Simulation summary

Pt7Al [#225], uniaxially strained by +1% along [111] | SCAN+rVV10 (remark: doubtful: the average over energy may be far from the value at the Fermi level itself, and can even change the other way) | DOS near EF (about ±0.2 eV) 1.004 states/eV per atom
Mn6FeGaO2 [Fm-3m] | MS-B86bl | DOS near EF (about ±0.2 eV) 0.426 states/eV per atom | electron spin polarization in an energy window around EF 8.87 % | largest atomic spin magnetic moment 3.246 Bohr magnetons
TiNb2Si2 [P4/mbm], -2.25% biaxial strain in the (001) plane | DFT (LDA) | DOS near EF (about ±0.2 eV) 0.287 states/eV per atom
CoNi4 [I4/m] | DFT-HSE06 | DOS near EF (about ±0.2 eV) 0.283 states/eV per atom | electron spin polarization in an energy window around EF -32.91 % | largest atomic spin magnetic moment 2.132 Bohr magnetons
Ca5In4Al [#123], in the Ca5Mg4Al lattice | DFT-r2SCAN | DOS near EF (about ±0.2 eV) 0.439 states/eV per atom | arithmetic mean of the Voigt and Reuss shear moduli 19.00 GPa | E_VRH 46.16 GPa | C11 38.76 GPa | C12 21.31 GPa | C13 21.22 GPa
Mg2CoSn [P63/mmc] | DFT-r2SCAN | DOS near EF (about ±0.2 eV) 0.553 states/eV per atom
Ba3S [Cmme] | DFT-PBEsol | DOS near EF (about ±0.2 eV) 0.906 states/eV per atom
Ni4Cu2InGa [#139], in the Pt4Cu2InGa lattice | DFT-PBEsol | DOS near EF (about ±0.2 eV) 0.420 states/eV per atom | largest atomic spin magnetic moment 0.000 Bohr magnetons
InSe [#139], -3% isotropic strain within the (110) plane | DFT-r2SCAN | DOS near EF (about ±0.2 eV) 0.042 states/eV per atom | energy difference ΔE with respect to the unstrained lattice 22.48 meV atom⁻¹ | average in-plane stress (σxx + σyy)/2 (tensile > 0) -5.206 GPa
HfPdSb [P-62m], +1% biaxial strain in the (0001) plane | DFT-r2SCAN | DOS near EF (about ±0.2 eV) 0.735 states/eV per atom | energy difference ΔE with respect to the unstrained lattice 1.632 meV atom⁻¹ | average in-plane stress (σxx + σyy)/2 (tensile > 0) 1.382 GPa
Ta2PtNiCu2Al2 [P-4m2] | DFT-r2SCAN | DOS near EF (about ±0.2 eV) 0.393 states/eV per atom | arithmetic mean of the Voigt and Reuss shear moduli 49.22 GPa | E_VRH 136.4 GPa | C11 282.4 GPa | C12 125.2 GPa | C13 184.0 GPa
CoSn4 [#68], in the AuSn4 lattice | DFT-HSE06 | DOS near EF (about ±0.2 eV) 0.465 states/eV per atom